DFT results

crystal; case; theory; remark; result
two-atom system of uncharged H and P in free space; lowest electronic state found, relative to the separate atoms; scalar-relativistic MP2; not checked against measurements; "interaction energy (0.25 Å apart) 252.4 eV; interaction energy (0.3 Å apart) 178.6 eV; interaction energy (0.35 Å apart) 132.4 eV; interaction energy (0.4 Å apart) 100.9 eV; interaction energy (0.45 Å apart) 77.74 eV; interaction energy (0.5 Å apart) 60.00 eV"
two-atom system of uncharged Ti and Pt in free space; lowest electronic state found, relative to the separate atoms; scalar-relativistic PBE0; "not checked against measurements; lacks spin-orbit coupling, which matters here"; "interaction energy (1 Å apart) 141.4 eV; interaction energy (1.1 Å apart) 85.47 eV; interaction energy (1.2 Å apart) 51.35 eV; interaction energy (1.3 Å apart) 29.87 eV; interaction energy (1.4 Å apart) 16.26 eV; interaction energy (1.5 Å apart) 7.832 eV"
two-atom system of uncharged Ne and W in free space; lowest electronic state found, relative to the separate atoms; scalar-relativistic Hartree-Fock; "not checked against measurements; lacks spin-orbit coupling, which matters here"; "interaction energy (0.8 Å apart) 198.5 eV; interaction energy (0.9 Å apart) 124.4 eV; interaction energy (1 Å apart) 81.07 eV; interaction energy (1.1 Å apart) 54.15 eV; interaction energy (1.2 Å apart) 36.43 eV; interaction energy (1.3 Å apart) 23.76 eV"
two-atom system of uncharged Al and Br in free space; lowest electronic state found, relative to the separate atoms; scalar-relativistic PBE0; not checked against measurements; "interaction energy (0.2 Å apart) 8656.9 eV; interaction energy (0.25 Å apart) 5416.2 eV; interaction energy (0.3 Å apart) 3531.5 eV; interaction energy (0.35 Å apart) 2396.7 eV; interaction energy (0.4 Å apart) 1694.9 eV; interaction energy (0.45 Å apart) 1244.0 eV"
two-atom system of uncharged H and Hf in free space; lowest electronic state found, relative to the separate atoms; scalar-relativistic ωB97M-V; "not checked against measurements; lacks spin-orbit coupling, which matters here"; "interaction energy (1 Å apart) 8.698 eV; interaction energy (1.1 Å apart) 4.594 eV; interaction energy (1.2 Å apart) 1.848 eV; interaction energy (1.3 Å apart) 0.008 eV; interaction energy (1.4 Å apart) -1.204 eV"
two-atom system of uncharged Sr and Ru in free space; lowest electronic state found, relative to the separate atoms; scalar-relativistic CCSD(T); "not checked against measurements; less sure, as one determinant describes the pair poorly"; interaction energy (2.2 Å apart) -0.713 eV
an isolated pair of neutral Mn and W atoms; lowest electronic state found, relative to the separate atoms; scalar-relativistic LDA; "not checked against measurements; lacks spin-orbit coupling, which matters here"; "interaction energy (1 Å apart) 117.6 eV; interaction energy (1.1 Å apart) 65.96 eV; interaction energy (1.2 Å apart) 35.40 eV; interaction energy (1.3 Å apart) 17.22 eV; interaction energy (1.4 Å apart) 6.693 eV; interaction energy (1.5 Å apart) 0.833 eV"
an isolated pair of neutral Al and Hg atoms; lowest electronic state found, relative to the separate atoms; scalar-relativistic LDA; not checked against measurements; "interaction energy (0.25 Å apart) 9743.1 eV; interaction energy (0.3 Å apart) 6248.2 eV; interaction energy (0.35 Å apart) 4211.4 eV; interaction energy (0.4 Å apart) 2940.8 eV; interaction energy (0.45 Å apart) 2098.5 eV; interaction energy (0.5 Å apart) 1523.3 eV"
an isolated pair of neutral As and Ta atoms; lowest electronic state found, relative to the separate atoms; scalar-relativistic r²SCAN; "not checked against measurements; lacks spin-orbit coupling, which matters here"; "interaction energy (1.6 Å apart) 10.00 eV; interaction energy (1.8 Å apart) 0.745 eV; interaction energy (2 Å apart) -2.897 eV; interaction energy (2.2 Å apart) -3.883 eV"
two-atom system of uncharged Se and Te in free space; lowest electronic state found, relative to the separate atoms; scalar-relativistic LDA; not checked against measurements; "interaction energy (0.7 Å apart) 865.6 eV; interaction energy (0.8 Å apart) 525.3 eV; interaction energy (0.9 Å apart) 321.7 eV; interaction energy (1 Å apart) 202.7 eV; interaction energy (1.1 Å apart) 131.3 eV; interaction energy (1.2 Å apart) 86.36 eV"
two-atom system of uncharged Na and Fe in free space; lowest electronic state found, relative to the separate atoms; scalar-relativistic r²SCAN; not checked against measurements; "interaction energy (1.6 Å apart) 3.793 eV; interaction energy (1.8 Å apart) 1.447 eV; interaction energy (2 Å apart) 0.263 eV; interaction energy (2.2 Å apart) -0.348 eV; interaction energy (2.4 Å apart) -0.629 eV"
two-atom system of uncharged He and Mn in free space; lowest electronic state found, relative to the separate atoms; scalar-relativistic MP2; not checked against measurements; "interaction energy (0.25 Å apart) 749.7 eV; interaction energy (0.3 Å apart) 493.6 eV; interaction energy (0.35 Å apart) 335.3 eV; interaction energy (0.4 Å apart) 234.7 eV; interaction energy (0.45 Å apart) 169.2 eV; interaction energy (0.5 Å apart) 125.2 eV"
two-atom system of uncharged Mn and Ir in free space; lowest electronic state found, relative to the separate atoms; scalar-relativistic MP2; "not checked against measurements; lacks spin-orbit coupling, which matters here"; "interaction energy (1 Å apart) 137.6 eV; interaction energy (1.1 Å apart) 81.49 eV; interaction energy (1.2 Å apart) 47.24 eV; interaction energy (1.3 Å apart) 26.28 eV; interaction energy (2 Å apart) -0.900 eV"
an isolated pair of neutral P and Kr atoms; lowest electronic state found, relative to the separate atoms; scalar-relativistic ωB97M-V; not checked against measurements; "interaction energy (0.5 Å apart) 1106.3 eV; interaction energy (0.6 Å apart) 621.8 eV; interaction energy (0.7 Å apart) 375.9 eV; interaction energy (0.8 Å apart) 244.3 eV; interaction energy (0.9 Å apart) 165.8 eV; interaction energy (1 Å apart) 113.5 eV"
two-atom system of uncharged He and V in free space; lowest electronic state found, relative to the separate atoms; scalar-relativistic CCSD(T); not checked against measurements; "interaction energy (2.2 Å apart) 0.480 eV; interaction energy (2.4 Å apart) 0.321 eV"
two-atom system of uncharged C and F in free space; lowest electronic state found, relative to the separate atoms; scalar-relativistic CCSD(T); not checked against measurements; "interaction energy (0.6 Å apart) 73.42 eV; interaction energy (0.7 Å apart) 34.14 eV; interaction energy (0.8 Å apart) 13.97 eV; interaction energy (0.9 Å apart) 3.314 eV; interaction energy (1 Å apart) -2.013 eV; interaction energy (1.1 Å apart) -4.475 eV"
two-atom system of uncharged Mn and Tc in free space; lowest electronic state found, relative to the separate atoms; scalar-relativistic r²SCAN; not checked against measurements; "interaction energy (0.6 Å apart) 974.6 eV; interaction energy (0.7 Å apart) 528.2 eV; interaction energy (0.8 Å apart) 291.8 eV"
two-atom system of uncharged Ti and Br in free space; lowest electronic state found, relative to the separate atoms; scalar-relativistic r²SCAN; not checked against measurements; "interaction energy (0.25 Å apart) 8270.3 eV; interaction energy (0.3 Å apart) 5400.2 eV; interaction energy (0.35 Å apart) 3740.9 eV; interaction energy (0.4 Å apart) 2613.3 eV; interaction energy (0.45 Å apart) 1827.5 eV; interaction energy (0.5 Å apart) 1316.5 eV"
two-atom system of uncharged P and Pd in free space; lowest electronic state found, relative to the separate atoms; scalar-relativistic PBE0; not checked against measurements; "interaction energy (0.25 Å apart) 7482.8 eV; interaction energy (0.3 Å apart) 4949.0 eV; interaction energy (0.35 Å apart) 3446.1 eV; interaction energy (0.4 Å apart) 2424.2 eV; interaction energy (0.45 Å apart) 1732.7 eV; interaction energy (0.5 Å apart) 1270.4 eV"
two-atom system of uncharged La and Hf in free space; lowest electronic state found, relative to the separate atoms; scalar-relativistic LDA; not checked against measurements; "interaction energy (0.9 Å apart) 466.7 eV; interaction energy (1 Å apart) 292.8 eV"
two-atom system of uncharged Na and Nb in free space; lowest electronic state found, relative to the separate atoms; scalar-relativistic Hartree-Fock; not checked against measurements; "interaction energy (0.2 Å apart) 8539.4 eV; interaction energy (0.25 Å apart) 5307.2 eV; interaction energy (0.3 Å apart) 3458.5 eV; interaction energy (0.35 Å apart) 2364.4 eV; interaction energy (0.4 Å apart) 1688.3 eV; interaction energy (0.45 Å apart) 1245.1 eV"
two-atom system of uncharged Ca and Zn in free space; lowest electronic state found, relative to the separate atoms; scalar-relativistic LDA; not checked against measurements; "interaction energy (0.5 Å apart) 1109.8 eV; interaction energy (0.6 Å apart) 583.5 eV; interaction energy (0.7 Å apart) 331.7 eV; interaction energy (0.8 Å apart) 202.8 eV; interaction energy (0.9 Å apart) 130.1 eV; interaction energy (1 Å apart) 85.07 eV"
two-atom system of uncharged B and Xe in free space; lowest electronic state found, relative to the separate atoms; scalar-relativistic MP2; not checked against measurements; "interaction energy (0.5 Å apart) 617.4 eV; interaction energy (0.6 Å apart) 363.5 eV; interaction energy (0.8 Å apart) 145.9 eV; interaction energy (0.9 Å apart) 98.58 eV; interaction energy (1 Å apart) 67.69 eV; interaction energy (1.1 Å apart) 46.33 eV"
two-atom system of uncharged Sc and Ni in free space; lowest electronic state found, relative to the separate atoms; scalar-relativistic ωB97M-V; not checked against measurements; "interaction energy (0.5 Å apart) 1072.3 eV; interaction energy (0.6 Å apart) 547.6 eV; interaction energy (0.7 Å apart) 295.6 eV; interaction energy (0.8 Å apart) 169.4 eV; interaction energy (0.9 Å apart) 101.1 eV; interaction energy (1 Å apart) 60.80 eV"
an isolated pair of neutral N and Sb atoms; lowest electronic state found, relative to the separate atoms; scalar-relativistic LDA; not checked against measurements; "interaction energy (0.45 Å apart) 1008.0 eV; interaction energy (0.5 Å apart) 747.1 eV; interaction energy (0.6 Å apart) 420.2 eV; interaction energy (0.7 Å apart) 246.6 eV; interaction energy (0.8 Å apart) 151.1 eV; interaction energy (0.9 Å apart) 95.53 eV"
two-atom system of uncharged As and Pd in free space; lowest electronic state found, relative to the separate atoms; scalar-relativistic r²SCAN; not checked against measurements; "interaction energy (0.3 Å apart) 9387.2 eV; interaction energy (0.35 Å apart) 6269.9 eV; interaction energy (0.4 Å apart) 4394.8 eV; interaction energy (0.45 Å apart) 3162.9 eV; interaction energy (0.5 Å apart) 2249.2 eV; interaction energy (0.6 Å apart) 1205.7 eV"
two-atom system of uncharged Br and Ir in free space; lowest electronic state found, relative to the separate atoms; scalar-relativistic Hartree-Fock; "not checked against measurements; lacks spin-orbit coupling, which matters here"; "interaction energy (1.1 Å apart) 138.6 eV; interaction energy (1.2 Å apart) 87.26 eV; interaction energy (1.3 Å apart) 55.14 eV; interaction energy (1.4 Å apart) 34.73 eV; interaction energy (1.5 Å apart) 21.61 eV; interaction energy (1.6 Å apart) 13.12 eV"
an isolated pair of neutral Zr and Os atoms; lowest electronic state found, relative to the separate atoms; scalar-relativistic CCSD(T); "not checked against measurements; lacks spin-orbit coupling, which matters here; less sure, as one determinant describes the pair poorly"; "interaction energy (1.3 Å apart) 45.11 eV; interaction energy (1.4 Å apart) 24.15 eV; interaction energy (1.5 Å apart) 11.21 eV"
two-atom system of uncharged Li and Sr in free space; lowest electronic state found, relative to the separate atoms; scalar-relativistic MP2; not checked against measurements; "interaction energy (0.1 Å apart) 7940.9 eV; interaction energy (0.125 Å apart) 5504.6 eV; interaction energy (0.15 Å apart) 3985.2 eV; interaction energy (0.2 Å apart) 2299.0 eV; interaction energy (0.25 Å apart) 1471.6 eV; interaction energy (0.3 Å apart) 1017.5 eV"
two-atom system of uncharged Si and Os in free space; lowest electronic state found, relative to the separate atoms; scalar-relativistic r²SCAN; not checked against measurements; "interaction energy (0.6 Å apart) 829.5 eV; interaction energy (0.7 Å apart) 489.1 eV; interaction energy (0.8 Å apart) 300.3 eV"
two-atom system of uncharged Rh and Pt in free space; lowest electronic state found, relative to the separate atoms; scalar-relativistic PBE0; not checked against measurements; "interaction energy (0.4 Å apart) 7888.9 eV; interaction energy (0.45 Å apart) 5471.0 eV; interaction energy (0.5 Å apart) 3891.7 eV; interaction energy (0.6 Å apart) 2122.8 eV; interaction energy (0.7 Å apart) 1219.2 eV; interaction energy (0.8 Å apart) 709.0 eV"
two-atom system of uncharged Hf and Au in free space; lowest electronic state found, relative to the separate atoms; scalar-relativistic PBE0; "not checked against measurements; lacks spin-orbit coupling, which matters here"; "interaction energy (1.1 Å apart) 183.6 eV; interaction energy (1.2 Å apart) 115.0 eV; interaction energy (1.3 Å apart) 72.57 eV; interaction energy (1.4 Å apart) 45.81 eV; interaction energy (1.5 Å apart) 28.70 eV; interaction energy (1.6 Å apart) 17.66 eV"